Computed values

Formula	Symmetry	Functional	Unit-cell parameter a [Å]	b-axis length [Å]	Cell parameter along the c axis [Å]
Si2CGe	Pmn21	PBEsol	3.383	7.171	4.875